First-principles data

Task: estimate the r2SCAN result for Ta6Nb5Au (space group Immm).
Answer: small-sphere absorption in water over the 400–700 nm range 14 μm²/μm³ and small-sphere absorption in water over the 700–1350 nm range 3.2 μm²/μm³

Task: estimate the r2SCAN result for Ga4 Rh5 Ta1 (space group P4/mmm, No. 123).
Answer: small-sphere absorption in water over the 400–700 nm range 15 μm²/μm³ and small-sphere absorption in water over the 700–1350 nm range 5.2 μm²/μm³

Q: What does r2SCAN give for Al1 Zr3 (space group I4/mmm, No. 139)?
A: The small-sphere absorption in water over the 400–700 nm range is 13 μm²/μm³ and the small-sphere absorption in water over the 700–1350 nm range is 4.4 μm²/μm³.

Task: estimate the r2SCAN result for La2 Mg4 Ni1 Rh1 (space group Amm2, No. 38).
Answer: small-sphere absorption in water over the 400–700 nm range 18 μm²/μm³ and small-sphere absorption in water over the 700–1350 nm range 5.8 μm²/μm³

Q: What does r2SCAN give for Cu1 Ni3 Y2 (space group P63/mmc, No. 194)?
A: The small-sphere absorption in water over the 400–700 nm range is 15 μm²/μm³ and the small-sphere absorption in water over the 700–1350 nm range is 4.2 μm²/μm³.

Task: estimate the r²SCAN+rVV10 result for As5 La4 Sr1 (space group Immm, No. 71).
Answer: small-sphere absorption in water over the 400–700 nm range 13 μm²/μm³ and small-sphere absorption in water over the 700–1350 nm range 8.6 μm²/μm³

Task: estimate the r2SCAN result for CaInGa (space group P-6m2).
Answer: small-sphere absorption in water over the 400–700 nm range 9.2 μm²/μm³ and small-sphere absorption in water over the 700–1350 nm range 1.4 μm²/μm³

Task: estimate the r2SCAN result for Al3 Fe1 Sc2 (space group R-3m, No. 166).
Answer: small-sphere absorption in water over the 400–700 nm range 17 μm²/μm³ and small-sphere absorption in water over the 700–1350 nm range 6.5 μm²/μm³

Task: estimate the r2SCAN result for Hg4 Ni1 (space group Im-3m, No. 229).
Answer: small-sphere absorption in water over the 400–700 nm range 17 μm²/μm³ and small-sphere absorption in water over the 700–1350 nm range 3.5 μm²/μm³

Task: estimate the r²SCAN+rVV10 result for Ba6 Ni1 Pt2 (space group C2/m, No. 12).
Answer: small-sphere absorption in water over the 400–700 nm range 33 μm²/μm³ and small-sphere absorption in water over the 700–1350 nm range 10 μm²/μm³

Q: What does r2SCAN give for C2 Ca2 Ir1 (space group P-3m1, No. 164)?
A: The small-sphere absorption in water over the 400–700 nm range is 15 μm²/μm³ and the small-sphere absorption in water over the 700–1350 nm range is 11 μm²/μm³.

Task: estimate the r2SCAN result for Ba3 Pd4 Sr3 (space group Amm2, No. 38).
Answer: small-sphere absorption in water over the 400–700 nm range 23 μm²/μm³ and small-sphere absorption in water over the 700–1350 nm range 7.4 μm²/μm³

Q: What does r2SCAN give for Ge4 Mg1 Rh3 Y2 (space group P-4m2, No. 115)?
A: The small-sphere absorption in water over the 400–700 nm range is 23 μm²/μm³ and the small-sphere absorption in water over the 700–1350 nm range is 6.7 μm²/μm³.

Q: What does r2SCAN give for Al3 N4 Ti1 (space group Pm-3m, No. 221)?
A: The small-sphere absorption in water over the 400–700 nm range is 2.9 μm²/μm³ and the small-sphere absorption in water over the 700–1350 nm range is 41 μm²/μm³.

Q: What does r2SCAN give for C1 N1 Ti1 Zr1 (space group R3m, No. 160)?
A: The small-sphere absorption in water over the 400–700 nm range is 14 μm²/μm³ and the small-sphere absorption in water over the 700–1350 nm range is 16 μm²/μm³.

Q: What does r2SCAN give for Ba2AgZn (space group Amm2)?
A: The small-sphere absorption in water over the 400–700 nm range is 42 μm²/μm³ and the small-sphere absorption in water over the 700–1350 nm range is 5.9 μm²/μm³.